1. YAl, slab model of the (001) surface, ca. 11 Å thick, outermost aluminum exchanged for silicon: PBEsol workfunction 3.0 eV
2. W3B2 (space group P4/mbm, no. 127), (101) facet, 9.7 Å thick film: PBEsol workfunction 4.3 eV
3. Mg4ZrZn5 (space group P4/mmm, no. 123), (110) facet, 6.8 Å thick film: r2SCAN+D3(BJ) workfunction 4.0 eV
4. TiV2Cr (space group P4/mmm, no. 123), (110) facet, 6.2 Å thick film: LDA workfunction 4.8 eV
5. CaIr2RhAl4 (space group R-3m), (10-10) surface, 4.9 Å film: r²SCAN workfunction 3.8 eV
6. HfNbSn (space group I4/mmm, no. 139), (001) facet, 15.2 Å thick film: HSE06 workfunction 3.7 eV
7. V8Cr (space group I4/mmm, no. 139), (100) facet, 4.4 Å thick film: PBEsol workfunction 3.8 eV
8. IrPt2, slab model of the (10-10) surface, t_film ≈ 12 Å, surface ∥ parent {211}_cubic: r²SCAN workfunction 5.5 eV
9. Co2Sb3 (space group R-3c, no. 167), (10-11) facet, 10.5 Å thick film: PBEsol workfunction 4.6 eV
10. YCo2BGe, slab model of the (100) surface, thickness: approx. 7 Å, indexing: ordered cell, substitution: Cu for outermost Co: HSE12 workfunction 3.4 eV
11. Zr4C2TeSe (space group P-6m2), (11-20) surface, 6.9 Å film: HSEsol workfunction 3.7 eV
12. CsCuF3 (space group P4/mbm), (100) surface, 12.9 Å film: LDA (remark: doubtful) workfunction 5.9 eV
13. Ir3Si2 (space group P-3m1, no. 164), (11-20) facet, 7.9 Å thick film: r²SCAN workfunction 5.1 eV
14. HfZrMo (space group I4mm), (100) surface, 8.4 Å film: r²SCAN workfunction 3.3 eV
15. PdAl2, slab model of the (110) surface, approximately 15 Å thick: rMGGAC workfunction 4.4 eV
16. Sc6PtSe2 (space group P-62m), (10-10) surface, 6.5 Å film: optB88-vdW workfunction 3.3 eV
17. SrRuZnP (space group P4/nmm, no. 129), (101) facet, 11.1 Å thick film: vdW-DF2 workfunction 3.9 eV
18. ScZrPSe (space group R3m, no. 160), (11-20) facet, 7.3 Å thick film: HSE06 workfunction 3.4 eV
19. LaRu2SiAs (space group I4mm, no. 107), (100) facet, 6.3 Å thick film: PBEsol workfunction 4.0 eV
20. LaCu2P2 (space group P-3m1, no. 164), (11-20) facet, 7.9 Å thick film: LDA workfunction 4.2 eV
21. NbCuAl (space group I4mm, no. 107), (110) facet, 4.1 Å thick film: HSE06 workfunction 4.4 eV
22. potassium trifluoroargentate(II) (space group Pnma, no. 62), (100) facet, 12.3 Å thick film: r²SCAN workfunction 6.3 eV
23. LaCoBN (space group P4/nmm), (100) surface, 16.6 Å film: r²SCAN workfunction 2.9 eV
24. PdAuSb2, slab model of the (10-10) surface, ca. 15 Å thick, outermost antimony exchanged for bismuth: optB86b-vdW workfunction 4.2 eV
25. PtCu (space group I41/amd), (001) surface, 20.9 Å film: r²SCAN workfunction 5.4 eV
26. La4HfAs5 (space group I4, no. 79), (100) facet, 18.8 Å thick film: optB88-vdW workfunction 3.1 eV
27. HfCoSi (space group Pnma), (001) surface, 14.0 Å film: BEEF-vdW workfunction 3.8 eV
28. Hf3PtCu2Zn3 (space group P-62m, no. 189), (10-10) facet, 11.8 Å thick film: r²SCAN workfunction 3.9 eV
29. SmMnSi (space group P4/nmm, no. 129), (100) facet, 3.9 Å thick film: PBEsol+SOC workfunction 2.9 eV
30. Mg3Sc3Pd2Au, slab model of the (10-10) surface, roughly 12 angstroms thick, using the ordered phase's crystallographic axes: HSE06 workfunction 3.5 eV
31. FeSb2O6, slab model of the (100) surface, approximately 9 Å thick: LDA workfunction 6.1 eV
32. BiSb3S3Te3, Ge-for-Bi substitution (Ge_{Bi}) in a sheet, substituted fraction x = 1/4: r²SCAN (remark: doubtful: a missing or small moment may come from starting with too little spin, or none) workfunction 5.4 eV